Simulation summary

Crystal	System	Method	Remark	Bader charge of the attacked Ti [e]	Bader charge of the leaving O [e]	Bader charge of the molecule's N [e]	Bader charge of the transferred H [e]
SrTiO3 glass	reaction Ti-O + NH3 → Ti-NH2 + H-O of one molecule with one Ti-O bond, at one 1.92 Å bond picked as typical, with the attacked Ti bonded to 5 O, and the leaving O to 3 Ti and 2 Sr at angles of 84°, 92°, 102° and 114° to the bond, at the transition state	r2SCAN+rVV10	a learned potential made the glass; other bonds change too; the attacked bond doesn't fully break	2.23	-1.27	-1.45	0.55